AlPtSc [Pnma, orthorhombic] by PBE → net magnetization 0.00 μB/atom
F2KNSr2 [P-3m1, trigonal] by r2SCAN+rVV10 (remark: without LO-TO splitting) → ω_max(Γ) 465 cm-1
HgO6SrTi2 [Pmc2_1, orthorhombic] by r2SCAN, of the electrons alone, at long wavelengths → refractive index 2.439, linear birefringence 0.184
MgP2Zn2 [Pmn2_1, orthorhombic] by r2SCAN → density 3.69 g/cc, ΔE vs. competing phases 33 meV per atom, atomisation energy per atom 2.74 eV per atom
RhSeBr [P63mc] by optB86b-vdW → enthalpy of formation -0.43 eV per atom
BaCd2Ge2 [I4/mmm] by r2SCAN+rVV10 → flat-surface solar absorptance 48 %, negative of the ratio of the real to the imaginary part of the permittivity at 800 nm 0.00
TcF7 [Aea2] by an independent-particle absorption spectrum (r2SCAN+rVV10, shifted to HSE06's gap) → 589 nm birefringence 0.034, real refractive index (589 nm) 1.95, calculated optical absorption edge minus bandgap 0.02 eV
Ga4Sr [I4/mmm, tetragonal] by r2SCAN, from the optical spectrum → free-carrier plasma energy 4.84 eV